Relaxed structures from a DFT study of a Si vacancy near the interface of pseudomorphic Si0.5Ge0.5 on Si(001)

They can include metastable forms and reference structures, such as a clean host or a free molecule. Learned potentials proposed many of the starting structures, and made any amorphous part.

A periodic cell (Ge60Si179, charge -2), relaxed in r2SCAN:
239
Lattice="12.174 0 0 0 12.174 0 0 0 33.1968" pbc="T T T"
Ge 10.352 5.437 0.645
Ge 7.917 0.568 0.678
Si 11.604 1.787 0.652
Si 3.056 2.994 0.714
Si 6.685 4.234 0.655
Ge 1.836 6.638 0.692
Si 5.474 7.938 0.678
Ge 9.123 9.135 0.687
Ge 0.632 10.284 0.683
Si 4.275 11.547 0.713
Ge 6.085 6.082 2.04
Si 3.659 1.184 2.103
Ge 7.259 2.427 2.099
Ge 11.008 3.6 2.082
Si 2.423 4.793 2.097
Ge 9.793 7.288 2.112
Si 1.231 8.469 2.107
Si 4.898 9.739 2.087
Si 8.486 10.936 2.116
Ge 0.031 12.169 2.099
Si 1.865 0.598 3.507
Si 5.449 1.777 3.511
Ge 9.135 3.026 3.511
Si 0.632 4.242 3.509
Ge 4.235 5.461 3.489
Ge 7.905 6.712 3.517
Si 11.638 7.862 3.507
Ge 3.057 9.131 3.498
Si 6.685 10.348 3.504
Ge 10.321 11.542 3.5
Ge 1.226 2.415 4.938
Ge 4.865 3.608 4.938
Si 0.027 6.052 4.882
Si 3.651 7.293 4.895
Si 7.289 8.549 4.89
Ge 10.995 9.687 4.899
Si 2.467 10.989 4.899
Si 6.083 12.16 4.898
Ge 9.727 1.199 4.987
Ge 8.502 4.859 4.957
Si 7.849 0.614 6.328
Ge 10.394 5.474 6.345
Ge 1.845 6.657 6.31
Ge 5.474 7.901 6.287
Ge 9.121 9.087 6.32
Ge 0.643 10.414 6.332
Si 4.265 11.592 6.277
Si 11.575 1.813 6.374
Si 3.037 3.052 6.363
Si 6.686 4.216 6.35
Ge 3.656 1.215 7.747
Si 7.261 2.415 7.72
Si 10.989 3.626 7.729
Si 2.462 4.849 7.749
Ge 1.205 8.523 7.739
Ge 4.853 9.778 7.703
Ge 8.549 10.987 7.726
Si 0.007 0.038 7.786
Ge 6.082 6.051 7.753
Si 9.72 7.279 7.758
Ge 9.123 3.026 9.086
Si 7.918 6.701 9.127
Si 10.377 11.558 9.147
Si 1.816 0.629 9.167
Si 5.48 1.873 9.153
Ge 0.625 4.247 9.162
Si 4.243 5.451 9.155
Ge 11.524 7.912 9.184
Ge 3.033 9.163 9.185
Ge 6.697 10.378 9.157
Si 4.829 3.652 10.547
Ge 8.508 4.883 10.528
Si 2.403 11.013 10.548
Ge 6.104 0.075 10.588
Ge 9.732 1.196 10.561
Si 1.26 2.428 10.583
Si 0.031 6.088 10.57
Ge 3.659 7.275 10.588
Ge 7.311 8.508 10.572
Si 10.914 9.765 10.561
Ge 0.582 10.384 11.947
Si 7.929 0.644 12.025
Ge 11.594 1.829 11.984
Si 3.044 3.068 11.974
Ge 6.656 4.245 11.973
Ge 10.364 5.512 11.956
Si 1.816 6.658 11.976
Si 5.487 7.904 11.98
Si 9.12 9.204 11.968
Ge 4.211 11.626 11.971
Si 12.151 0.001 13.399
Si 3.644 1.286 13.378
Si 7.326 2.452 13.4
Ge 10.948 3.681 13.428
Si 2.424 4.873 13.381
Ge 6.045 6.105 13.435
Ge 9.686 7.364 13.378
Ge 1.212 8.505 13.354
Ge 4.884 9.747 13.358
Si 8.553 11.003 13.371
Ge 1.816 0.644 14.76
Ge 5.475 1.876 14.81
Si 9.09 3.101 14.808
Si 0.621 4.313 14.782
Si 4.193 5.487 14.823
Si 7.9 6.698 14.81
Ge 11.533 7.978 14.82
Ge 3.056 9.102 14.81
Ge 6.728 10.41 14.79
Si 10.347 11.588 14.775
Si 6.08 0.04 16.219
Ge 9.716 1.25 16.182
Ge 1.208 2.502 16.203
Si 4.863 3.725 16.221
Si 8.509 4.911 16.203
Ge 12.164 6.108 16.227
Si 3.625 7.283 16.237
Ge 7.309 8.526 16.217
Si 10.928 9.816 16.21
Ge 2.43 10.976 16.215
Si 7.884 0.638 17.597
Si 11.547 1.872 17.595
Si 3.059 3.096 17.591
Si 6.691 4.344 17.595
Si 10.303 5.524 17.613
Si 1.803 6.752 17.641
Si 5.443 7.921 17.587
Si 9.141 9.183 17.607
Si 0.57 10.384 17.591
Si 4.275 11.6 17.587
Si 12.159 0.041 18.939
Si 3.652 1.256 18.936
Si 7.295 2.493 18.937
Si 4.853 9.757 18.929
Si 10.932 3.696 18.951
Si 2.425 4.907 18.965
Si 6.112 6.17 19.011
Si 9.722 7.368 18.998
Si 1.136 8.58 19.008
Si 8.504 10.995 18.969
Si 1.822 0.64 20.291
Si 5.475 1.857 20.295
Si 9.112 3.111 20.317
Si 0.579 4.316 20.318
Si 4.261 5.504 20.311
Si 3.025 9.159 20.291
Si 6.666 10.348 20.307
Si 10.352 11.61 20.313
Si 7.91 6.868 20.432
Si 11.466 8.046 20.436
Si 6.109 0.025 21.63
Si 9.701 1.256 21.644
Si 1.196 2.464 21.654
Si 4.874 3.669 21.659
Si 8.512 4.95 21.677
Si 12.122 6.151 21.684
Si 3.635 7.324 21.653
Si 2.441 10.981 21.651
Si 7.381 8.744 21.881
Si 10.755 9.881 21.872
Si 8.013 0.313 22.986
Si 11.537 1.858 23.006
Si 3.043 3.04 23.003
Si 6.728 4.19 23.018
Si 1.81 6.715 23.012
Si 5.479 7.9 22.989
Si 0.599 10.385 22.982
Si 4.292 11.545 22.992
Si 10.285 5.645 23.071
Si 8.826 10.037 23.681
Si 3.671 1.195 24.345
Si 7.369 2.26 24.287
Si 10.927 3.721 24.346
Si 12.17 0.009 24.367
Si 2.433 4.87 24.356
Si 6.112 6.052 24.354
Si 9.637 7.59 24.376
Si 1.186 8.542 24.361
Si 4.878 9.7 24.37
Si 6.894 10.197 25.482
Si 10.273 11.334 25.482
Si 1.843 0.592 25.701
Si 5.534 1.753 25.675
Si 9.14 2.958 25.681
Si 0.607 4.243 25.708
Si 4.281 5.442 25.703
Si 7.945 6.651 25.72
Si 11.546 7.882 25.725
Si 3.036 9.107 25.701
Si 9.746 1.042 26.924
Si 6.189 12.027 26.92
Si 4.9 3.589 27.037
Si 8.528 4.791 27.044
Si 7.293 8.475 27.047
Si 1.227 2.407 27.055
Si 0.009 6.06 27.069
Si 3.656 7.273 27.058
Si 10.984 9.726 27.055
Si 2.449 10.932 27.059
Si 11.548 1.732 28.347
Si 4.336 11.507 28.344
Si 7.934 0.535 28.352
Si 3.067 3.002 28.405
Si 6.709 4.205 28.417
Si 10.35 5.421 28.409
Si 1.838 6.66 28.426
Si 5.485 7.868 28.418
Si 9.138 9.089 28.394
Si 0.628 10.32 28.423
Si 3.695 1.156 29.733
Si 7.319 2.356 29.747
Si 10.962 3.571 29.737
Si 2.461 4.828 29.775
Si 6.088 6.036 29.773
Si 9.737 7.26 29.762
Si 1.234 8.496 29.78
Si 4.88 9.699 29.76
Si 8.534 10.915 29.761
Si 0.026 12.143 29.773
Si 1.868 0.568 31.124
Si 5.487 1.781 31.128
Si 9.139 2.985 31.115
Si 0.624 4.195 31.108
Si 7.909 6.657 31.132
Si 11.567 7.877 31.117
Si 3.063 9.103 31.139
Si 6.7 10.314 31.124
Si 10.364 11.535 31.12
Si 4.273 5.439 31.155
Si 0.014 6.042 32.449
Si 9.777 1.183 32.495
Si 1.259 2.394 32.5
Si 4.864 3.603 32.513
Si 8.497 4.81 32.471
Si 3.682 7.285 32.503
Si 7.287 8.488 32.49
Si 10.963 9.709 32.474
Si 2.482 10.928 32.508
Si 6.068 12.127 32.494

A periodic cell (Ge60Si179, charge -2), relaxed in r2SCAN:
239
Lattice="12.174 0 0 0 12.174 0 0 0 33.1968" pbc="T T T"
Si 11.628 1.825 0.647
Ge 7.936 0.603 0.675
Si 3.074 3.045 0.707
Si 6.694 4.274 0.659
Ge 10.367 5.486 0.656
Ge 1.868 6.688 0.698
Si 5.492 7.977 0.676
Ge 9.141 9.173 0.687
Ge 0.662 10.321 0.673
Si 4.296 11.582 0.711
Ge 6.091 6.117 2.043
Ge 0.05 0.028 2.092
Si 3.674 1.223 2.093
Ge 7.267 2.457 2.095
Ge 11.019 3.633 2.079
Si 2.432 4.829 2.098
Ge 9.802 7.327 2.121
Si 1.249 8.508 2.11
Si 4.911 9.772 2.088
Si 8.499 10.969 2.115
Si 1.881 0.626 3.501
Si 5.46 1.798 3.509
Ge 9.145 3.048 3.506
Si 0.64 4.268 3.508
Ge 4.244 5.484 3.493
Ge 7.913 6.736 3.519
Si 11.652 7.89 3.508
Ge 3.072 9.158 3.503
Si 6.698 10.37 3.504
Ge 10.338 11.565 3.494
Si 6.087 0.003 4.897
Ge 1.23 2.435 4.934
Ge 4.869 3.624 4.938
Si 0.03 6.071 4.881
Si 3.653 7.311 4.897
Si 7.293 8.567 4.893
Ge 11.001 9.708 4.899
Si 2.475 11.013 4.898
Ge 9.732 1.216 4.982
Ge 8.504 4.874 4.956
Si 7.855 0.621 6.324
Ge 10.397 5.482 6.344
Ge 1.848 6.665 6.31
Ge 5.477 7.908 6.289
Ge 9.127 9.095 6.319
Ge 0.65 10.426 6.33
Si 4.27 11.601 6.278
Si 11.579 1.821 6.37
Si 3.04 3.06 6.362
Si 6.691 4.222 6.351
Ge 3.652 1.217 7.747
Si 7.259 2.416 7.719
Si 10.987 3.629 7.726
Si 2.459 4.852 7.749
Ge 1.2 8.526 7.736
Ge 4.847 9.779 7.703
Ge 8.545 10.989 7.724
Si 0.004 0.042 7.784
Ge 6.079 6.052 7.754
Si 9.716 7.281 7.758
Ge 9.122 3.018 9.084
Si 7.914 6.695 9.128
Si 10.374 11.55 9.144
Si 1.813 0.62 9.167
Si 5.478 1.865 9.151
Ge 0.622 4.24 9.162
Si 4.239 5.443 9.156
Ge 11.521 7.904 9.184
Ge 3.028 9.152 9.184
Ge 6.693 10.369 9.155
Si 4.82 3.638 10.546
Ge 8.5 4.87 10.527
Si 2.387 10.994 10.546
Ge 6.091 0.059 10.585
Ge 9.724 1.181 10.558
Si 1.251 2.414 10.581
Si 0.02 6.075 10.571
Ge 3.645 7.26 10.591
Ge 7.297 8.495 10.574
Si 10.902 9.752 10.56
Si 7.918 0.616 12.018
Ge 11.588 1.803 11.981
Si 3.035 3.044 11.973
Ge 6.649 4.221 11.969
Ge 10.354 5.49 11.958
Si 1.804 6.633 11.981
Si 5.472 7.882 11.983
Si 9.108 9.18 11.968
Ge 0.568 10.358 11.95
Ge 4.196 11.598 11.966
Si 3.62 1.25 13.372
Si 7.309 2.418 13.39
Ge 10.934 3.648 13.423
Si 2.409 4.84 13.383
Ge 6.031 6.075 13.432
Ge 9.668 7.337 13.38
Ge 1.189 8.473 13.362
Ge 4.857 9.72 13.361
Si 8.534 10.975 13.37
Si 12.134 12.146 13.401
Ge 1.797 0.605 14.767
Ge 5.455 1.822 14.791
Si 9.074 3.055 14.796
Si 0.608 4.261 14.783
Si 4.182 5.448 14.82
Si 7.882 6.66 14.81
Ge 11.511 7.932 14.833
Ge 3.029 9.071 14.82
Ge 6.707 10.372 14.788
Si 10.329 11.55 14.774
Ge 9.688 1.206 16.181
Ge 1.176 2.45 16.22
Si 4.833 3.658 16.196
Si 8.486 4.856 16.187
Ge 12.145 6.045 16.228
Si 3.608 7.243 16.233
Ge 7.279 8.487 16.217
Si 10.906 9.777 16.212
Ge 2.399 10.941 16.237
Si 6.05 12.168 16.217
Si 7.855 0.586 17.593
Si 11.508 1.811 17.614
Si 3.039 3.042 17.588
Si 6.662 4.256 17.555
Si 10.283 5.426 17.606
Si 1.791 6.693 17.63
Si 5.415 7.886 17.596
Si 9.117 9.133 17.599
Si 0.53 10.346 17.613
Si 4.252 11.559 17.603
Si 7.262 2.43 18.937
Si 6.054 6.065 18.942
Si 9.714 7.287 18.942
Si 3.618 1.213 18.952
Si 10.88 3.604 18.997
Si 2.402 4.848 18.961
Si 1.137 8.523 18.985
Si 4.828 9.724 18.961
Si 8.471 10.942 18.967
Si 12.098 12.163 18.988
Si 1.778 0.601 20.306
Si 5.446 1.822 20.303
Si 0.564 4.235 20.314
Si 4.229 5.465 20.31
Si 7.885 6.682 20.29
Si 2.984 9.134 20.316
Si 6.653 10.325 20.334
Si 9.058 2.962 20.378
Si 11.477 7.925 20.373
Si 10.271 11.542 20.372
Si 6.04 0.006 21.673
Si 1.152 2.405 21.685
Si 4.838 3.643 21.671
Si 8.491 4.856 21.657
Si 12.145 6.073 21.667
Si 3.625 7.3 21.658
Si 7.296 8.488 21.674
Si 2.357 10.954 21.681
Si 9.584 1.109 21.808
Si 10.784 9.726 21.793
Si 11.488 1.768 23.047
Si 3.004 3.023 23.022
Si 6.672 4.267 23.022
Si 10.329 5.457 23.018
Si 1.806 6.697 23.015
Si 5.45 7.933 23.002
Si 0.521 10.341 23.039
Si 4.215 11.539 23.003
Si 7.755 0.399 23.248
Si 8.909 9.207 23.239
Si 9.75 7.304 24.349
Si 5.157 9.846 24.346
Si 3.611 1.193 24.374
Si 7.26 2.421 24.355
Si 10.932 3.631 24.378
Si 2.432 4.872 24.369
Si 6.104 6.115 24.364
Si 1.282 8.552 24.374
Si 11.993 12.106 24.439
Si 7.598 10.655 25.044
Si 3.212 9.197 25.644
Si 1.75 0.58 25.71
Si 5.459 1.825 25.738
Si 9.107 3.009 25.729
Si 0.603 4.261 25.721
Si 4.277 5.495 25.712
Si 7.952 6.703 25.736
Si 11.597 7.939 25.715
Si 10.05 11.458 25.743
Si 7.448 8.721 26.843
Si 6.302 12.096 26.845
Si 3.715 7.36 27.035
Si 2.512 10.965 27.04
Si 9.761 1.194 27.093
Si 1.233 2.436 27.072
Si 4.882 3.669 27.071
Si 8.541 4.858 27.073
Si 0.028 6.109 27.07
Si 10.991 9.767 27.087
Si 5.614 8.012 28.279
Si 4.423 11.574 28.284
Si 7.911 0.635 28.416
Si 11.59 1.834 28.43
Si 3.069 3.054 28.424
Si 6.717 4.269 28.433
Si 10.374 5.483 28.429
Si 1.882 6.728 28.404
Si 9.164 9.121 28.414
Si 0.68 10.358 28.402
Si 3.735 1.195 29.712
Si 6.132 6.159 29.71
Si 4.931 9.759 29.705
Si 0.059 0.005 29.772
Si 7.322 2.442 29.799
Si 10.992 3.661 29.792
Si 2.474 4.896 29.772
Si 9.759 7.31 29.788
Si 1.261 8.542 29.777
Si 8.552 10.972 29.759
Si 1.906 0.607 31.112
Si 5.491 1.84 31.146
Si 9.158 3.05 31.144
Si 0.656 4.274 31.139
Si 4.315 5.523 31.11
Si 7.926 6.707 31.137
Si 11.598 7.926 31.126
Si 3.112 9.151 31.103
Si 6.721 10.362 31.116
Si 10.388 11.578 31.116
Si 9.8 1.225 32.495
Si 1.285 2.436 32.491
Si 4.875 3.677 32.498
Si 8.507 4.866 32.49
Si 0.037 6.104 32.476
Si 3.707 7.338 32.488
Si 7.304 8.537 32.49
Si 10.984 9.755 32.476
Si 2.516 10.964 32.491
Si 6.085 12.171 32.491

A periodic cell (Ge60Si179, charge -1, net moment 1 μB), relaxed in r2SCAN:
239
Lattice="12.174 0 0 0 12.174 0 0 0 33.1968" pbc="T T T"
Ge 7.916 0.617 0.681
Si 11.599 1.839 0.659
Si 3.055 3.052 0.707
Si 6.68 4.29 0.658
Ge 10.348 5.495 0.653
Ge 1.839 6.695 0.696
Si 5.471 7.989 0.675
Ge 9.122 9.184 0.692
Ge 0.635 10.332 0.682
Si 4.274 11.596 0.711
Ge 6.075 6.131 2.043
Ge 0.028 0.04 2.098
Si 3.657 1.233 2.095
Ge 7.252 2.474 2.098
Ge 10.998 3.648 2.086
Si 2.415 4.839 2.096
Ge 9.786 7.336 2.121
Si 1.23 8.517 2.111
Si 4.894 9.784 2.086
Si 8.482 10.981 2.118
Si 1.866 0.633 3.502
Si 5.446 1.809 3.509
Ge 9.129 3.058 3.512
Si 0.627 4.275 3.51
Ge 4.229 5.493 3.491
Ge 7.899 6.745 3.52
Si 11.637 7.896 3.51
Ge 3.058 9.165 3.501
Si 6.683 10.379 3.505
Ge 10.321 11.573 3.5
Si 6.076 0.013 4.896
Ge 1.22 2.442 4.935
Ge 4.857 3.633 4.938
Si 0.021 6.079 4.883
Si 3.643 7.319 4.896
Si 7.282 8.576 4.893
Ge 10.99 9.715 4.902
Si 2.464 11.019 4.898
Ge 9.721 1.226 4.985
Ge 8.493 4.886 4.959
Si 7.846 0.627 6.326
Ge 10.39 5.488 6.345
Ge 1.84 6.67 6.31
Ge 5.469 7.914 6.288
Ge 9.118 9.1 6.321
Ge 0.642 10.429 6.331
Si 4.261 11.606 6.277
Si 11.572 1.825 6.371
Si 3.031 3.064 6.363
Si 6.681 4.229 6.351
Ge 3.647 1.221 7.747
Si 7.254 2.422 7.718
Si 10.984 3.633 7.726
Si 2.455 4.857 7.749
Ge 1.197 8.531 7.738
Ge 4.843 9.785 7.703
Ge 8.541 10.995 7.725
Si 0 0.045 7.785
Ge 6.073 6.059 7.754
Si 9.713 7.287 7.758
Si 5.474 1.868 9.15
Ge 9.121 3.019 9.081
Si 7.913 6.698 9.126
Si 10.373 11.551 9.144
Si 1.81 0.62 9.168
Ge 0.621 4.242 9.162
Si 4.237 5.447 9.156
Ge 11.52 7.905 9.185
Ge 3.027 9.155 9.185
Ge 6.691 10.371 9.154
Si 4.822 3.641 10.544
Ge 8.505 4.872 10.521
Ge 6.092 0.063 10.583
Ge 9.726 1.183 10.555
Si 1.254 2.416 10.58
Si 0.025 6.076 10.572
Ge 3.648 7.263 10.592
Ge 7.3 8.498 10.572
Si 10.904 9.753 10.561
Si 2.388 10.994 10.55
Si 7.922 0.615 12.014
Ge 11.591 1.8 11.979
Si 3.04 3.045 11.973
Ge 6.658 4.218 11.961
Ge 10.359 5.487 11.954
Si 1.81 6.631 11.983
Si 5.479 7.882 11.981
Si 9.113 9.178 11.968
Ge 0.57 10.353 11.956
Ge 4.2 11.601 11.965
Si 3.629 1.254 13.373
Si 7.318 2.417 13.386
Ge 10.941 3.646 13.419
Si 2.422 4.84 13.386
Ge 6.05 6.07 13.422
Ge 9.676 7.332 13.378
Ge 1.193 8.466 13.369
Ge 4.867 9.723 13.357
Si 8.542 10.975 13.366
Si 12.141 12.146 13.401
Ge 1.806 0.61 14.766
Ge 5.469 1.823 14.79
Si 9.084 3.048 14.792
Si 0.615 4.26 14.778
Si 4.211 5.44 14.811
Si 7.896 6.651 14.81
Ge 11.515 7.916 14.841
Ge 3.041 9.072 14.814
Ge 6.718 10.372 14.784
Si 10.337 11.547 14.772
Ge 9.698 1.203 16.181
Ge 1.185 2.456 16.22
Si 4.856 3.656 16.201
Si 8.496 4.842 16.19
Ge 12.143 6.022 16.243
Si 3.647 7.24 16.209
Ge 7.3 8.485 16.206
Si 10.919 9.773 16.207
Ge 2.417 10.946 16.229
Si 6.07 12.17 16.214
Si 7.871 0.586 17.599
Si 11.516 1.813 17.614
Si 3.055 3.044 17.582
Si 6.686 4.242 17.575
Si 10.278 5.379 17.635
Si 1.833 6.676 17.585
Si 5.444 7.895 17.589
Si 9.134 9.128 17.594
Si 0.546 10.35 17.601
Si 4.271 11.565 17.595
Si 3.638 1.217 18.942
Si 2.413 4.851 18.948
Si 6.073 6.071 18.934
Si 9.731 7.273 18.927
Si 1.215 8.511 18.917
Si 7.274 2.41 18.973
Si 4.882 9.745 18.956
Si 8.499 10.94 18.965
Si 12.116 12.172 18.977
Si 10.85 3.542 19.061
Si 1.799 0.605 20.284
Si 5.448 1.806 20.323
Si 0.571 4.222 20.297
Si 4.242 5.474 20.297
Si 7.905 6.675 20.293
Si 11.583 7.86 20.266
Si 3.035 9.143 20.282
Si 6.681 10.41 20.356
Si 10.296 11.548 20.369
Si 9.029 2.839 20.508
Si 12.172 6.06 21.649
Si 3.654 7.318 21.639
Si 7.319 8.534 21.638
Si 10.992 9.684 21.608
Si 2.444 10.972 21.639
Si 1.162 2.405 21.658
Si 4.845 3.657 21.654
Si 8.484 4.832 21.666
Si 6.203 0.113 21.763
Si 9.511 0.895 22.041
Si 11.501 1.778 23.029
Si 3.006 3.044 23.001
Si 6.662 4.256 23.038
Si 10.332 5.472 22.996
Si 1.828 6.703 22.994
Si 5.485 7.944 22.99
Si 9.164 9.16 22.973
Si 0.618 10.358 22.988
Si 4.289 11.621 22.957
Si 8.707 11.245 24.004
Si 7.311 2.307 24.167
Si 6.08 6.119 24.349
Si 9.754 7.326 24.342
Si 1.245 8.544 24.345
Si 4.911 9.808 24.313
Si 0.063 0.012 24.38
Si 3.673 1.241 24.353
Si 10.938 3.645 24.361
Si 2.43 4.882 24.355
Si 6.827 10.537 25.49
Si 5.528 1.885 25.647
Si 9.057 3.031 25.63
Si 1.872 0.638 25.722
Si 0.598 4.28 25.705
Si 4.26 5.507 25.707
Si 7.921 6.733 25.692
Si 11.584 7.938 25.7
Si 3.087 9.173 25.686
Si 10.367 11.601 25.659
Si 7.353 8.654 26.939
Si 6.122 0.05 26.993
Si 9.743 1.252 27.026
Si 4.886 3.675 27.043
Si 8.522 4.875 27.027
Si 3.666 7.345 27.05
Si 10.961 9.775 27.038
Si 1.229 2.464 27.067
Si 0.009 6.113 27.065
Si 2.466 10.981 27.062
Si 5.525 7.99 28.343
Si 7.924 0.64 28.394
Si 11.565 1.855 28.406
Si 3.062 3.077 28.413
Si 6.706 4.29 28.407
Si 10.343 5.497 28.404
Si 1.84 6.734 28.418
Si 9.135 9.173 28.394
Si 0.621 10.385 28.401
Si 4.308 11.595 28.387
Si 6.106 6.145 29.732
Si 0.017 0.033 29.769
Si 3.675 1.242 29.759
Si 7.311 2.457 29.771
Si 10.967 3.679 29.774
Si 2.454 4.905 29.774
Si 9.73 7.332 29.756
Si 1.223 8.564 29.771
Si 4.893 9.769 29.75
Si 8.529 10.995 29.768
Si 1.853 0.631 31.134
Si 5.481 1.855 31.14
Si 9.139 3.062 31.134
Si 0.629 4.282 31.131
Si 4.285 5.527 31.125
Si 7.908 6.727 31.129
Si 11.561 7.945 31.116
Si 3.065 9.164 31.122
Si 6.7 10.377 31.129
Si 10.364 11.598 31.125
Si 6.066 0.016 32.495
Si 9.774 1.245 32.499
Si 1.248 2.458 32.505
Si 4.861 3.685 32.503
Si 8.491 4.881 32.48
Si 0.009 6.117 32.463
Si 3.677 7.348 32.495
Si 7.287 8.549 32.493
Si 10.959 9.769 32.477
Si 2.482 10.983 32.502
